Calculated properties

SnTiHf4Si2O16 in P-4m2, no. 115; DFT (r2SCAN) (remark: doubtful: it includes the strain energy of another functional's geometry); enthalpy of mixing ΔH_mix from the I-4m2 end members Hf2SnSiO8 and Hf2TiSiO8 2.433 meV per atom